{"compound": "D023 ZrAl3", "space_group": "I4/mmm", "system": "(100) surface, 10.0 Å film", "method": "GGA-PBE", "density of states within about 0.2 eV of the Fermi level [states/eV per atom]": 0.429}
{"compound": "Au₄Pb₂P₃Sb", "space_group": "Cm, #8", "method": "GGA-PBEsol", "volume [Å³/atom]": 22.8}
{"compound": "Ga₆AsSb₅", "space_group": "Cm, #8", "method": "r²SCAN", "lattice constant a [Å]": 18.61, "lattice constant b [Å]": 4.291, "lattice constant c [Å]": 8.582, "density [g/cm³]": 5.488, "mean distance to the nearest neighbour [Å]": 2.589, "β of the conventional cell [°]": 103.3}
{"compound": "Nb₂AsP", "space_group": "Imm2, #44", "method": "GGA-PBEsol", "energy of formation [eV/atom]": -0.93}
{"compound": "Sc3Al2N5", "space_group": "C2/m", "system": "(100) surface, 13.2 Å film", "method": "GGA-PBEsol", "surface energy [J/m2]": 3.10}
{"compound": "TlTaS₃", "space_group": "Pnma, #62", "system": "(010) slab, thickness t = 7.1 Å", "method": "LAK", "ionization energy [eV]": 6.34}
{"compound": "CsMgCl₃", "space_group": "R3̄m, #166", "method": "PBEsol+D3(BJ)", "volume [Å³/atom]": 25.6}
{"compound": "Al₂Cu", "space_group": "P3̄m1, #164", "system": "substitutional gold impurity at the copper site, in-plane biaxial strain of +2%, (0001) orientation (pseudocubic {111}), 1-in-9 substitution", "method": "GGA-PBEsol", "density of states within about 0.4 eV of the Fermi level [states/eV per atom]": 0.294}
{"compound": "Gd3InN", "space_group": "Pm-3m", "method": "PW91", "largest spin moment on one atom [μB]": 7.274}
{"compound": "HfNbN₂", "space_group": "C2/m, #12", "method": "GGA-PBE", "lattice constant a [Å]": 12.24, "lattice constant b [Å]": 3.066, "lattice constant c [Å]": 5.321, "density [g/cm³]": 11.05, "mean distance to the nearest neighbour [Å]": 2.231, "β of the conventional cell [°]": 115.7}
{"compound": "Al₃Sn", "space_group": "I4/mmm, #139", "method": "WC", "density of states within about 0.4 eV of the Fermi level [states/eV per atom]": 0.474}
{"compound": "C40 NbSi2", "space_group": "P6222", "method": "LDA", "density of states within about 0.4 eV of the Fermi level [states/eV per atom]": 0.323}
{"compound": "PdSe₂", "space_group": "Pa3̄, #205", "system": "(110) slab, thickness t = 4.5 Å", "method": "r²SCAN", "remark": "doubtful: it includes the strain energy of another functional's geometry", "surface energy [J/m2]": 0.37}
{"compound": "NbAs", "space_group": "I4₁md, #109", "system": "(110) slab, thickness t = 4.9 Å", "method": "GGA-PBE", "work function [eV]": 4.62}
{"compound": "ZrTaC2", "space_group": "P4/mmm", "system": "(110) surface, 4.6 Å film", "method": "GGA-PBEsol", "surface energy [J/m2]": 1.92}
{"compound": "4H-SnS2", "space_group": "P63mc", "system": "Se substituting for S (site 1 of 2), 1 in 16", "method": "PBE+D3(BJ)", "substitution energy [eV]": 0.29}
{"compound": "Ge₂Si", "space_group": "I4̄m2, #119", "system": "(100) slab, 6.0 Å slab, dangling bonds saturated with H", "method": "vdW-DF2", "electron affinity [eV]": 3.54}
{"compound": "InAlO3", "space_group": "R32", "system": "Sn substituting for In, 12.5% Sn", "method": "LDA", "computed widest gap near the Fermi level [eV]": 2.360, "computed gap between filled and empty levels [eV]": 0.000}
{"compound": "AgAl6", "space_group": "R-3", "system": "(11-20) surface, 3.8 Å film", "method": "LDA", "remark": "doubtful: it includes the strain energy of another functional's geometry", "surface energy [J/m2]": 1.05}
{"compound": "cubic AlP", "system": "(110) slab, thickness t = 13.5 Å", "method": "PBE+D3(BJ)", "remark": "doubtful: it includes the strain energy of another functional's geometry", "surface energy [J/m2]": 1.16}
{"compound": "InS", "space_group": "P6₃/mmc, #194", "method": "PBE0@PBE", "remark": "doubtful: the k-mesh, or the interpolation on it, may be too coarse", "computed band gap [eV]": 2.22, "experiment": "InS (β, orthorhombic, Pnnm): band gap = 2.07 eV (indirect)"}
{"compound": "Ge₅Si₇", "space_group": "P1, #1", "system": "substitutional aluminum impurity at the germanium site (site 5 of 5), 1 out of 10", "method": "GGA-PBE", "computed widest gap near the Fermi level [eV]": 0.402, "computed gap between filled and empty levels [eV]": 0.000}
{"compound": "C15 MgZn2", "space_group": "Fd-3m", "system": "Li substituting for Zn, 1 in 16", "method": "PET-OMat-S (machine-learned potential)", "substitution energy [eV]": -0.43}
{"compound": "TiZrNTe₂", "space_group": "R3m, #160", "system": "two-dimensional crystal, 2L", "method": "PBE+D3(BJ)", "cleavage energy [J/m2]": 0.62}
{"compound": "Bi₃SbSe₄Te₂", "system": "two-dimensional crystal", "method": "PET-MAD-S 1.6 (machine-learned potential)", "energy of formation [eV/atom]": -0.30}
{"compound": "MgCd₂ZnS₂O₂", "space_group": "Amm2, #38", "method": "r²SCAN+rVV10", "volume [Å³/atom]": 18.7}
{"compound": "SiGe", "space_group": "P-3m1", "method": "HSEsol", "computed widest gap near the Fermi level [eV]": 0.825, "computed gap between filled and empty levels [eV]": 0.825, "experiment": "Si0.5Ge0.5 (alloy, amorphous): optical gap = 1.45 eV (film, hydrogenated a-Si,Ge:H, about 50 at.% Ge, glow discharge, Tauc plot)"}
{"compound": "Ta2AsP", "space_group": "Imm2", "method": "PET-MAD-S 1.6 (machine-learned potential)", "bulk modulus [GPa]": 171}
{"compound": "SrSi2", "space_group": "P4132", "system": "(001) surface, 4.9 Å film", "method": "GGA-PBE", "surface energy [J/m2]": 0.80}
{"compound": "PbSnS₂", "space_group": "P2₁/m, #11", "system": "two-dimensional crystal, 3L", "method": "rev-vdW-DF2", "remark": "doubtful", "electron affinity [eV]": 3.77}
{"compound": "VSSe", "space_group": "P3m1, #156", "system": "two-dimensional crystal, 1-layer", "method": "GGA-PBEsol", "remark": "doubtful", "density of states within about 0.2 eV of the Fermi level [states/eV per atom]": 0.885}
{"compound": "Ag₉InGaBi", "space_group": "P3, #143", "system": "neutral silver vacancy (next to 8 Ag, 1 Bi, 1 Ga and 2 In), 36-atom simulation cell", "method": "r²SCAN+D4", "density of states within about 0.4 eV of the Fermi level [states/eV per atom]": 0.309}